* C$_{10}$H$_{20}$I$_{8}$S$_{4}$ (P-1, #2): r2SCAN+rVV10 electrons per atom (filled shells, C 2p) 3.2, electrons per atom (filled shells, H 1s) 0.7, band centre from the valence band top (filled shells, H 1s) -5.85 eV, electrons per atom (filled shells, S 3p) 3.9, electrons per atom (filled shells, I 5p) 5.1, band centre from the valence band top (filled shells, I 5p) -1.55 eV
* Sr$_{2}$RhPdN (P4/mmm, #123): r2SCAN meta-GGA electrons per atom (filled shells, Rh 4d) 8.0, band centre from the Fermi level (filled shells, Rh 4d) -2.53 eV, electrons per atom (filled shells, Pd 4d) 9.7, band centre from the Fermi level (filled shells, Pd 4d) -1.86 eV, electrons per atom (filled shells, N 2p) 4.3, band centre from the Fermi level (filled shells, N 2p) -4.22 eV
* Fr2Cu2TiTe4 (C222): r2SCAN+rVV10 electrons per atom (filled shells, Te 5p) 4.8, band centre from the valence band top (filled shells, Te 5p) -2.29 eV
* SrFe$_{3}$O(PO$_{4}$)$_{3}$ (P2$_{1}$/m, #11): r2SCAN+U electrons per atom (filled shells, Fe 3d) 5.6, band centre from the valence band top (filled shells, Fe 3d) -5.73 eV, electrons per atom (filled shells, P 3p) 1.0, band centre from the valence band top (filled shells, P 3p) -5.28 eV, electrons per atom (filled shells, O 2p) 5.1, band centre from the valence band top (filled shells, O 2p) -3.03 eV